| Compound | Symmetry | Method | Result |
|---|---|---|---|
| orthorhombic Al<sub>7</sub>CaZn<sub>5</sub> | Imm2 | DFT (r2SCAN) | ρλ product along the least favorable axis 11.9 ×10⁻¹⁶ Ω m² |
| tetragonal Nb<sub>5</sub>TaW<sub>4</sub> | P4/mmm | DFT (r2SCAN) | ρλ product along the least favorable axis 10.1 ×10⁻¹⁶ Ω m² |
| La2MgNi4Ge3 | P-4m2 | DFT (r2SCAN) | ρλ product along the least favorable axis 28.3 ×10⁻¹⁶ Ω m² |
| Sr2CaPd4As3 | P-4m2 | DFT (r2SCAN) | ρλ product along the least favorable axis 32.6 ×10⁻¹⁶ Ω m² |
| Ru2InSn | P4/mmm | DFT (r2SCAN) | ρλ product along the least favorable axis 13.9 ×10⁻¹⁶ Ω m² |
| orthorhombic AgLaY | Cmcm | DFT (r2SCAN) | ρλ product along the least favorable axis 29.9 ×10⁻¹⁶ Ω m² |
| tetragonal Ge<sub>3</sub>LaPt | I4mm | DFT (r2SCAN) | ρλ product along the least favorable axis 42.2 ×10⁻¹⁶ Ω m² |
| tetragonal InRhSn | I4/mmm | DFT (r2SCAN) | ρλ product along the least favorable axis 19.2 ×10⁻¹⁶ Ω m² |
| monoclinic Hf<sub>5</sub>Te<sub>8</sub> | C2/m | r²SCAN+rVV10 | ρλ product along the least favorable axis 102 ×10⁻¹⁶ Ω m² |
| Zr4CoP | P4/mcc | DFT (r2SCAN) | ρλ product along the least favorable axis 23.3 ×10⁻¹⁶ Ω m²; spin polarization of the current -3 % |
| orthorhombic Ge<sub>4</sub>LaPt<sub>2</sub>Sr | Amm2 | DFT (r2SCAN) | ρλ product along the least favorable axis 50.4 ×10⁻¹⁶ Ω m² |
| La5IrSn2 | Pbam | DFT (r2SCAN) | ρλ product along the least favorable axis 50.6 ×10⁻¹⁶ Ω m² |
| monoclinic Al<sub>8</sub>GaZn<sub>2</sub> | C2/m | DFT (r2SCAN) | ρλ product along the least favorable axis 7.17 ×10⁻¹⁶ Ω m² |
| tetragonal AgBi<sub>2</sub>Sc | P4/mmm | DFT (r2SCAN) | ρλ product along the least favorable axis 15.6 ×10⁻¹⁶ Ω m² |
| orthorhombic Al<sub>3</sub>Nb<sub>12</sub>Ru | Pmmm | DFT (r2SCAN) | ρλ product along the least favorable axis 18.3 ×10⁻¹⁶ Ω m² |
| monoclinic In<sub>7</sub>La<sub>3</sub>Ni<sub>4</sub> | C2/m | DFT (r2SCAN) | ρλ product along the least favorable axis 34.9 ×10⁻¹⁶ Ω m² |
| triclinic TiZn<sub>7</sub>Zr<sub>4</sub> | P-1 | DFT (r2SCAN) | ρλ product along the least favorable axis 41.8 ×10⁻¹⁶ Ω m² |
| hexagonal Cu<sub>2</sub>MgZn<sub>9</sub> | P6/mmm | DFT (r2SCAN) | ρλ product along the least favorable axis 10.5 ×10⁻¹⁶ Ω m² |
| tetragonal CoNiZn<sub>2</sub> | I4/mmm | DFT (r2SCAN) | ρλ product along the least favorable axis 20.9 ×10⁻¹⁶ Ω m² |
| monoclinic AlCaZn<sub>11</sub> | C2/m | DFT (r2SCAN) | ρλ product along the least favorable axis 20.6 ×10⁻¹⁶ Ω m² |
| tetragonal AlGaMn<sub>2</sub> | P4/mmm | DFT (r2SCAN) | ρλ product along the least favorable axis 27.6 ×10⁻¹⁶ Ω m² |
| orthorhombic Al<sub>3</sub>Ba<sub>4</sub>Sn | Pmm2 | DFT (r2SCAN) | ρλ product along the least favorable axis 159 ×10⁻¹⁶ Ω m²; spin polarization of the current 14 % |
| Tl2PbNiO6 | C2 | r²SCAN+U | ρλ product along the least favorable axis 713 ×10⁻¹⁶ Ω m² |
| orthorhombic BiV | Pmma | r²SCAN+rVV10 | ρλ product along the least favorable axis 70.9 ×10⁻¹⁶ Ω m²; spin polarization of the current -23 % |